Simulation summary

Task: estimate the PBE0-D3(BJ)//ωB97X-D3(BJ) result for the gas-phase dissociation Si(vinyl)F → Si(vinyl) + F (remark: not checked against measurements).
Answer: bond dissociation energy at 0 K 6.05 eV

Task: estimate the B3LYP-D4/C-PCM with no outer waters result for [Fe(H$_{2}$O)$_{6}$]²⁺ in aqueous solution (high-spin octahedral, S = 2).
Answer: highest harmonic wavenumber 3833 cm-1

Q: What does r²SCAN give for an O atom (bonded to 2 In and 1 Ga; to 1 In and 2 Ga without the defect; 2.29 Å from the defect) at an O vacancy holding one H (charge +1; as H on metal; the missing O was bonded to 1 In and 2 Ga; nearest metals Ga at 1.8 Å, In at 1.9 Å, Ga at 2.2 Å, Ga at 3.6 Å and Ga at 3.7 Å) in amorphous In-Ga-Zn-O (In:Ga:Zn = 1:2:1) (remark: such values missed their lab check; a learned potential made the glass; includes a lasting rearrangement of the glass)?
A: The quadrupole coupling C_Q of ¹⁷O is 5.08 MHz and the field-gradient asymmetry η is 0.67.

Q: What does ωB97M-V/C-PCM//B3LYP-D4 with no outer waters give for the aqueous equilibrium [Cu(H2O)4]⁺ + CN⁻ ⇌ [Cu(CN)(H2O)3] + H2O (ligand, in any protonation state: cyanide) (remark: the same calculation in ωB97M-V/SMD missed its lab check)?
A: The log10 of the binding constant at 25 °C is 16.8.

Q: What does r2SCAN on HSE06 geometries give for Ni on Ga's site in wurtzite GaN [P63mc] (charge 0, spin 3/2, about C3v symmetry, nucleus: Ga with 4 N at 1.94 to 1.95 Å, 3.18 Å from the atom with the most spin, mean of 6 alike)?
A: The quadrupole coupling eQVzz/h of ⁶⁹Ga is -1.81 MHz and the net spin on the atom (in its Voronoi cell) is 0.005 electrons.

Task: estimate the HSE06 on r2SCAN geometries result for an H atom (neighbours Zn at 1.77 Å (which has 3 O), In at 1.87 Å (5 O); nearest O at 2.55 and 2.69 Å) at an O vacancy holding one H (charge +1; as H on metal; the missing O was bonded to 3 In and 1 Zn; nearest metals Zn at 2.0 Å, In at 2.1 Å, In at 2.2 Å, In at 2.7 Å and Zn at 2.8 Å) in amorphous In-Zn-O with In:Zn = 1:3 (remark: such values missed their lab check, which had only other elements; a learned potential made the glass).
Answer: quadrupole coupling C_Q of ²H 0.047 MHz and field-gradient asymmetry η 0.63

Q: What does scalar-relativistic ωB97M-V give for an isolated neutral Rb–In atom pair (lowest-energy electronic solution found, classical scattering integral over the repulsive part of the pair potential, energy as E$_{CM}$) (remark: not checked against measurements)?
A: The momentum-transfer cross section (at 100 eV) is 5.21 Å², the momentum-transfer cross section (at 300 eV) is 3.20 Å², the momentum-transfer cross section (at 1000 eV) is 1.79 Å² and the momentum-transfer cross section (at 3000 eV) is 0.937 Å².

Task: estimate the LAK on r2SCAN geometries result for a Zn atom (neighbours O at 1.89, 1.90 and 1.92 Å; nearest metal Zn at 2.89 Å; 2.37 Å from the defect) at interstitial H (charge 0; as H on metal; nearest metals Zn at 1.8 Å, Zn at 2.4 Å, Ga at 2.4 Å, In at 2.5 Å and In at 2.9 Å) in glassy InGaZnO$_{4}$ (remark: a learned potential made the glass; the isotropic part lacks core polarization; this form is never the stable one in HSE06).
Answer: isotropic ⁶⁷Zn hyperfine coupling -13.7 MHz, principal ⁶⁷Zn hyperfine value (smallest in size) -12.8 MHz, principal ⁶⁷Zn hyperfine value (middle in size) -13.2 MHz and principal ⁶⁷Zn hyperfine value (largest in size) -15.1 MHz

Task: estimate the rev-vdW-DF2 on r2SCAN+rVV10 geometries result for the reaction Si-O + HBr → Si-Br + H-O of one molecule with one Si-O bond in glassy phosphosilicate network of composition Si$_{32}$P$_{4}$O$_{74}$ with 0.125 P atoms per Si (for one 1.63 Å Si–O bond selected for low product energy, attacked Si coordinated by 4 O, leaving O by 2 Si, Si–O–Si angle 137°) (remark: the same calculation in r2SCAN+rVV10 missed its lab check on reaction energies; the glass is a bond-switching model).
Answer: reaction energy (from the free gas and the empty glass, negative if favourable) -0.09 eV

Q: What does rev-vdW-DF2//r2SCAN+rVV10 give for the reaction O-AlMe(OiPr)* → O-AlHMe* + Me2C=O (β-hydride elimination; following O-H* + AlMe2(OiPr) → O-AlMe(OiPr)* + CH4; the grafted Al is bonded to one O and one OH of the surface) on hydroxylated α-Al$_{2}$O$_{3}$(0001) with 15.3 bridging OH/nm² (surface supercell of 1.37 nm²) (remark: not checked against measurements)?
A: The reaction energy (to the separated products) is 2.35 eV, the reaction energy (to the adsorbed products, before desorption) is 1.75 eV and the desorption energy of the gaseous product is 0.60 eV.

Q: What does r2SCAN+rVV10 give for a full inhibitor layer of butanethiol (bound by BuSH → C4H9S* + ½ H2) on pristine Co(0001) (1.47 nm² surface unit cell, packing density 6.1 molecules/nm²)?
A: The diameter of the widest opening once the most weakly held molecule is removed is 2.7 Å, the fraction of the surface covered by the molecules' van der Waals spheres is 0.99, the diameter of the widest opening is 0.3 Å and the mean height of the molecules' top atoms above the surface is 7.9 Å.

Task: estimate the transition-state theory on optB88-vdW//r2SCAN+rVV10 result for the reaction O-H* + MoCl5 → O-MoCl4* + HCl on β-Si3N4(0001) with 6.0 OH and 6.0 NH per nm² (1.50 nm² cell, gas at 10 Pa) (remark: r2SCAN+rVV10 missed its lab check on sticking probabilities; a higher saddle may lie on the way; includes a surface proton's move; the slab has a lower form).
Answer: Arrhenius activation energy of the reaction from the adsorbed state (250 °C) 1.48 eV and log10 of the rate constant of the reaction from the adsorbed state in s⁻¹ (250 °C) -1.1